DFT results

Within r2SCAN meta-GGA, La3Ni2Rh2Ge4 [Immm] is found to have a width of the hyperbolic frequency range of 0.00 eV and an interband ε2 averaged over 800–2500 nm of 36.

Within r2SCAN meta-GGA, Ni3RuGa4 [No. 123] is found to have a width of the hyperbolic frequency range of 0.00 eV and an interband ε2 averaged over 800–2500 nm of 26.